With r²SCAN with HSE06's shift, we obtain for a-Ga₂O₃–GeO₂–WO₃ (39.9 mol% Ga₂O₃, 32.2 mol% GeO₂, 28 mol% WO₃) (remark: a learned potential made the glass) a computed optical band gap (Tauc) of 4.26 eV and a RI at 633 nm of 1.869.